DFT results

BaMg<sub>4</sub>GeSb<sub>2</sub> (R-3m) | HSEsol | mean atomic volume 27.6 Å³ per atom
FeRe2O8 (C2/m) | DFT-HSE06 | enthalpy of formation -1.63 eV/atom
KMnO2 (Pmn21) | r2SCAN+rVV10 | net magnetization 0.00 μB/atom
V<sub>7</sub>Os<sub>5</sub>Be<sub>4</sub> (P2) | DFT-r2SCAN | net magnetization 0.00 μB/atom
BaU<sub>2</sub>O<sub>7</sub> (barium diuranate) (I4<sub>1</sub>/amd) | PET-OMat, Reuss's bound at 300 K (on a structure that the potential relaxed and DFT didn't) | Reuss-averaged bulk modulus B<sub>R</sub> at 300 K (ML potential) 62 GPa
CsAuBr2 (I4/mcm) | r2SCAN+rVV10 | shear modulus of elasticity 5 GPa | Young's modulus E 14 GPa
Pb2LuNbO6 (R3), compare: mixture | DFT (LDA) | V<sub>LDA</sub> 13.67 Å³ per atom | LDA formation energy -2.589 eV/atom
TlBa2La2Cu2O9 (I4/mmm) | DFT-r2SCAN | enthalpy of formation -2.25 eV/atom
K<sub>2</sub>HgPt<sub>2</sub>Te<sub>4</sub> (C2/m) | DFT-PBE | enthalpy of formation -0.49 eV/atom
Mn<sub>3</sub>Re<sub>2</sub>Cl<sub>14</sub> (C2) | r2SCAN+rVV10 | net magnetization 0.47 μB/atom
CuAlSnSe4 (I-4) | HSEsol | calculated smallest valence-to-conduction band separation at the same k-point 1.75 eV | ρ<sub>calc</sub> 5.10 g/cm³ | energy relative to competing phases 11 meV per atom
Rb9Mn2O2F9 (I4/mmm) | a learned potential, on a structure that the potential relaxed and DFT didn't | volume after relaxation with a machine-learning interatomic potential instead of DFT 20.89 Å³ per atom | energy of formation ΔE<sub>f</sub> from a machine-learned interatomic potential at the geometry optimized with that potential rather than DFT -2.656 eV/atom | ΔE<sub>MLIP</sub> vs. competing phases (MLIP-relaxed, not DFT-relaxed) 71 meV per atom
Cu2PO4 (C2/c) | DFT-r2SCAN | maximum magnetic moment on an individual atom 0.64 μB | saturation magnetic polarisation J<sub>s</sub> 0.00 T | energy gain of the FM state over the most stable alternative spin configuration -1 meV per magnetic atom
AgSbP<sub>2</sub>S<sub>6</sub> (P-31c) | r2SCAN+rVV10 | enthalpy of formation -0.29 eV/atom
SrTa<sub>2</sub>O<sub>6</sub> (strontium metatantalate) (Pnma) | DFT-r2SCAN | ρ<sub>calc</sub> 7.63 g/cm³ | energy relative to competing phases -30 meV per atom | cohesion energy 7.16 eV/atom
CaBeSi (I4<sub>1</sub>md) | DFT-r2SCAN | incompressibility 68 GPa